{"formula": "CuRhAl", "sg": "Pmmm", "xc": "PBEsol", "heat of formation [eV/atom]": -0.26}
{"formula": "SnCd4Se5", "sg": "#139", "xc": "PBEsol", "heat of formation [eV/atom]": -0.46}
{"formula": "PbRh6Ge", "sg": "#187", "xc": "PBE", "heat of formation [eV/atom]": -0.04}
{"formula": "Mg2Zn3Te5", "sg": "Imm2", "xc": "MACE-MPA-0 (machine-learned potential)", "heat of formation [eV/atom]": -0.65}
{"formula": "Lu3GaO6", "sg": "#146", "xc": "PBE", "heat of formation [eV/atom]": -3.03}
{"formula": "VSnS2Se2", "sg": "#187", "xc": "PBE+D3(BJ)", "heat of formation [eV/atom]": -0.43}
{"formula": "TeSe", "sg": "#5", "case": "100% unlike-species pairs, C2 ordering", "xc": "r²SCAN+D3(BJ)", "remark": "doubtful: it includes the strain energy of another functional's geometry", "heat of formation [eV/atom]": -0.01}
{"formula": "ordered Ge0.8Sn0.2S0.6Te0.4", "sg": "#107", "xc": "TPSS", "remark": "doubtful: it includes the strain energy of another functional's geometry", "heat of formation [eV/atom]": -0.17}
{"formula": "WMgSrBaO6", "sg": "#216", "xc": "PBE", "heat of formation [eV/atom]": -2.74}
{"formula": "Zn3Pb2S4Se", "sg": "#44", "xc": "PET-OMat-S (machine-learned potential)", "heat of formation [eV/atom]": -0.57}
{"formula": "WHfCSi", "sg": "#160", "xc": "LDA", "remark": "doubtful: it includes the strain energy of another functional's geometry", "heat of formation [eV/atom]": -0.37}
{"formula": "Cu2V3S6Te", "sg": "P-62m", "xc": "LDA", "heat of formation [eV/atom]": -0.86}